Calculated properties

Formula  Space group  Functional  Result
Sr2LaPd9  P6_3/mmc, hexagonal  DFT-r2SCAN  L* 79; CIE 1976 a* coordinate 1; CIELAB b* (+ yellow, − blue) 2; chroma in the CIE L*a*b* colour space 2
CuInHfS3  P2_1/m, monoclinic  DFT-r2SCAN  elastic modulus c44 29.8 GPa; elastic modulus c55 19.7 GPa; elastic modulus c66 15.5 GPa; elastic modulus c15 -0.2 GPa; elastic modulus c25 0.3 GPa; elastic modulus c35 24.1 GPa
Sc3HfAl8  R3m, rhombohedral  DFT-r2SCAN  shear modulus of elasticity 87.8 GPa; E 205 GPa; Poisson's ratio 0.17; crystal density 4.13 g cm⁻³; bulk modulus 103 GPa; universal anisotropy 0.02
Ca4RhAg  C2/c, monoclinic  DFT-r2SCAN  reflectivity for light of wavelength 450 nm 48 %; reflectivity for light of wavelength 550 nm 59 %; reflectivity for light of wavelength 633 nm 62 %; reflectivity for light of wavelength 650 nm 63 %
K2BaNb2O7  I4/mmm  DFT-r2SCAN  basal-plane hole effective mass 2.5 m₀
Sr6Cu2N  P2_1/c, monoclinic  DFT-r2SCAN  average Bader charge of Sr 1.11 e; average Bader charge of Cu -2.29 e; average Bader charge of N -2.07 e
Ir2InGa2  P4/mbm  DFT-r2SCAN  4s orbital population per Ga atom (occupied states) 1.0; mean energy of the filled gallium 4s states measured from the Fermi level -7.75 eV; 4p orbital population per Ga atom (occupied states) 2.1; mean energy of the filled gallium 4p states measured from the Fermi level -4.77 eV
AgTe2  P6_3/mmc, hexagonal  r²SCAN+rVV10  reflectivity for light of wavelength 450 nm 23 %; reflectivity for light of wavelength 550 nm 47 %; reflectivity for light of wavelength 633 nm 55 %; reflectivity for light of wavelength 650 nm 54 %
Cu3Zn2  R-3m  DFT-r2SCAN  first-neighbor distance r(Cu–Cu) 2.52 angstrom; nearest-neighbour bond length d(Cu–Zn) 2.58 angstrom
RuRh2Pt6  C2/m, monoclinic  DFT-r2SCAN  elastic modulus c46 4.0 GPa
NiScAlO4  Imma, orthorhombic  r²SCAN+U  formation energy -2.93 eV atom⁻¹
Li2PuBr6  P-31c, trigonal  r²SCAN+rVV10  basal-plane hole effective mass 2.2 m₀; m_h* (∥ c) 3.2 m₀